First-principles data

At the MACE-MPA-0 (machine-learned potential) level, Hg4PdZr3 (#139) (remark: doubtful: the cell and its end members may not have kept one structure) shows a mixing energy relative to ZrHg and PdHg in the P4/mmm structure of 33.28 meV per atom.